Task: estimate the RPA@PBEsol on r2SCAN+rVV10 geometries result for monolayer WSSe (Se-W-S from bottom to top) on monolayer MoSe$_{2}$ with AbA CbC stacking (sites lettered from the bottom, anions in capitals, strained to a common lattice) (remark: not checked against measurements; sensitive to the layer spacing, which this method didn't relax).
Answer: energy measured from that of the AbA BaB registry 24.64 meV per unit cell

Task: estimate the optB86b-vdW result for a bilayer of WSSe (Se-W-S from the bottom) on WSSe (S-W-Se from the bottom) midway between AbA BaB and AbA CbC stacking (sites lettered from the bottom, anions in capitals) (remark: not checked against measurements; sensitive to the choice of valence shells).
Answer: energy measured from that of the AbA BaB registry 26.42 meV per unit cell and van der Waals gap (distance between facing atomic planes) 3.379 Å

Q: What does rev-vdW-DF2 give for an antiparallel bilayer of MoSe2 on WSe2 midway between AbA BaB and AbA CbC stacking (sites lettered from the bottom, anions in capitals, strained to a common lattice) (remark: not checked against measurements; sensitive to the choice of valence shells)?
A: The energy measured from that of the AbA BaB registry is 26.02 meV per unit cell and the van der Waals gap (distance between facing atomic planes) is 3.317 Å.

Task: estimate the rev-vdW-DF2 result for a bilayer of H-WSTe (Te-W-S from the bottom) on WSe2 in AbA AcA stacking (sites lettered from the bottom, anions in capitals, strained to a common lattice) (remark: not checked against measurements; sensitive to the choice of valence shells).
Answer: energy measured from that of the AbA BaB registry 81.54 meV per unit cell and van der Waals gap (distance between facing atomic planes) 3.926 Å

Task: estimate the optB86b-vdW result for a bilayer of H-MoSTe (S-Mo-Te from the bottom) on MoSe2 midway between AbA BaB and AbA CbC stacking (sites lettered from the bottom, anions in capitals, strained to a common lattice) (remark: not checked against measurements; sensitive to the choice of valence shells).
Answer: energy measured from that of the AbA BaB registry 18.28 meV per unit cell and van der Waals gap (distance between facing atomic planes) 3.182 Å

Task: estimate the r2SCAN+rVV10 result for a bilayer of MoSSe (S-Mo-Se from the bottom) on MoSe2 with its upper layer shifted 5/6 of the cell's long diagonal from AbA AcA stacking (sites lettered from the bottom, anions in capitals, strained to a common lattice, AbA BaB is at 1/3) (remark: not checked against measurements).
Answer: energy measured from that of the AbA BaB registry 48.98 meV per unit cell, van der Waals gap (distance between facing atomic planes) 3.524 Å and out-of-plane potential difference (top minus bottom, in vacuum) 660.9 mV

Q: What does r2SCAN+rVV10 give for a bilayer of WSSe (Se-W-S from the bottom) on MoSSe (S-Mo-Se from the bottom) with its upper layer shifted 1/6 of the cell's long diagonal from AbA AcA stacking (sites lettered from the bottom, anions in capitals, strained to a common lattice, AbA BaB is at 1/3) (remark: not checked against measurements)?
A: The energy measured from that of the AbA BaB registry is 43.75 meV per unit cell, the van der Waals gap (distance between facing atomic planes) is 3.621 Å and the out-of-plane potential difference (top minus bottom, in vacuum) is 45.8 mV.

Task: estimate the HSE06-D3(BJ) on r2SCAN+rVV10 geometries result for a bilayer of H-WSTe (S-W-Te from the bottom) on MoSe2 midway between AbA BaB and AbA CbC stacking (sites lettered from the bottom, anions in capitals, strained to a common lattice) (remark: not checked against measurements; sensitive to the layer spacing, which this method didn't relax).
Answer: energy measured from that of the AbA BaB registry 28.18 meV per unit cell

Task: estimate the HSE06-D3(BJ) on r2SCAN+rVV10 geometries result for a bilayer of WSSe (Se-W-S from the bottom) on WSe2 midway between AbA BaB and AbA CbC stacking (sites lettered from the bottom, anions in capitals, strained to a common lattice) (remark: not checked against measurements; sensitive to the layer spacing, which this method didn't relax).
Answer: energy measured from that of the AbA BaB registry 43.64 meV per unit cell

Task: estimate the rev-vdW-DF2 result for an antiparallel bilayer of WS2 in AbA CbC stacking (sites lettered from the bottom, anions in capitals) (remark: not checked against measurements; sensitive to the choice of valence shells).
Answer: energy measured from that of the AbA BaB registry 19.07 meV per unit cell and van der Waals gap (distance between facing atomic planes) 3.132 Å

Task: estimate the HSE06-D3(BJ) on r2SCAN+rVV10 geometries result for an antiparallel bilayer of WS2 on MoS2 in AbA AcA stacking (sites lettered from the bottom, anions in capitals, strained to a common lattice) (remark: not checked against measurements; sensitive to the layer spacing, which this method didn't relax).
Answer: energy measured from that of the AbA BaB registry 114.91 meV per unit cell

Q: What does r2SCAN+rVV10 give for an antiparallel bilayer of H-WTe2 on H-MoTe2 in AbA AcA stacking (sites lettered from the bottom, anions in capitals, strained to a common lattice) (remark: not checked against measurements)?
A: The energy measured from that of the AbA BaB registry is 92.14 meV per unit cell, the van der Waals gap (distance between facing atomic planes) is 4.235 Å and the out-of-plane potential difference (top minus bottom, in vacuum) is 17.9 mV.